[r2SCAN ΔSCF] amorphous In-Zn mixed oxide with a molar In-to-Zn ratio of 1:5, O atom (neighbours Zn at 1.90 Å (which has 3 O), Zn at 1.98 Å (4 O), Zn at 2.02 Å (4 O), In at 2.44 Å (6 O); 2.45 Å from the defect) at an O vacancy (charge +2; the missing O was bonded to 4 Zn; nearest metals Zn at 2.0 Å, Zn at 2.1 Å, Zn at 2.3 Å, Zn at 2.5 Å and Zn at 3.3 Å) (remark: not checked against measurements; a learned potential made the glass; includes a lasting rearrangement of the glass; without the cell's charged background, about 0.2 eV higher per unit of positive charge): O 1s core-level binding energy shift relative to the O average in the defect-free film = 0.52 eV